DFT results

- step Al(N,N'-dimethylacetamidinate)Cl2* → AlCl2* + N,N'-dimethylacetamidinate* on Al-terminated NiAl(100), Me-amd: N,N'-dimethylacetamidinate: rev-vdW-DF2 Al-N distance in the transition state (breaking bond) 2.76 Å, magnitude of the transition state's imaginary frequency (rigid slab) 87 cm-1, net Bader charge on the adsorbate in the transition state -1.75 e, zero-point correction to the forward barrier 0.01 eV
- reaction Al(N(CH3)2)(Me-amd)* → Al(N(CH3)2)* + Me-amd* on Al-terminated Ni2Al3(10-11), Me-amd: N,N'-dimethylacetamidinate: rev-vdW-DF2 Al-N distance in the transition state (breaking bond) 2.36 Å, magnitude of the transition state's imaginary frequency (rigid slab) 36 cm-1, zero-point correction to the forward barrier 0.02 eV
- the reaction Al(Me-amd)(CH3)2* → Al(CH3)2* + Me-amd* on Al/Ru-terminated RuAl(110), Me-amd: N,N'-dimethylacetamidinate: rev-vdW-DF2 (remark: further bonds break past the saddle) Al-N distance in the transition state (breaking bond) 2.46 Å, magnitude of the transition state's imaginary frequency (rigid slab) 94 cm-1, net Bader charge on the adsorbate in the transition state 0.03 e, zero-point correction to the forward barrier -0.02 eV
- reaction Al(N(CH3)3)* → Al* + N(CH3)3* on Al/Cu-terminated η2-CuAl(001) (axes b < c < a): rev-vdW-DF2 Al-N distance in the transition state (breaking bond) 3.29 Å, magnitude of the transition state's imaginary frequency (rigid slab) 38 cm-1, net Bader charge on the adsorbate in the transition state 0.26 e, zero-point correction to the forward barrier -0.06 eV